Computed values

## K₂Sr₆Cd₇Ge₃₉ [R3, rhombohedral], temperature: 300
Boltzmann equation in PET-MAD, on a structure that the potential relaxed and DFT didn't results
average phonon linewidth-to-frequency ratio at 300 K from the Boltzmann transport equation with a machine-learned interatomic potential: 20.10 %